Computed values

Crystal; System; Functional; Remark; Result
a-HfO2 with a surface OH coverage of 6.7 per nm²; reaction O-H* + Hf(OtBu)4 → O-Hf(OtBu)3* + tBuOH (Hf(OtBu)4 = tetrakis(tert-butoxo)hafnium), cell footprint 2.39 nm², gas pressure set to 10 Pa; transition-state theory on HSE06-D3(BJ)//r²SCAN+rVV10; "not checked against measurements; includes a surface proton's move; one patch of a glass that a learned potential made"; "E_a,des of the gaseous product at 250 °C (Arrhenius) 0.70 eV; log10[k_des(product) (s⁻¹)] at 250 °C 12.3"
adsorbed Al(CH3)2I on Mo(321); -; rev-vdW-DF2; "this method missed its lab check; some starts fell apart, so it may be short-lived"; "adsorption energy, with more negative values meaning stronger binding -3.13 eV; formation energy (reference phases: Al(s), CH4(g), HI(g), H2(g)) -2.86 eV"